Simulation summary

## FeCoB2 (space group Imm2)
DFT-HSE06 results
remark: doubtful: a missing or small moment may come from starting with too little spin, or none
formation energy per atom: 0.27 eV/atom

## Al2Te3 (space group I41md)
DFT (LDA) results
formation energy per atom: -0.41 eV/atom
experimental value: Al2Te3 (phase not stated): formation enthalpy -78 kcal/mol (298 K, combustion microbomb calorimetry)